Simulation summary

Fe3Co2Mn (space group No. 164) | MACE-MPA-0 (machine-learned potential) | bulk modulus B 167 GPa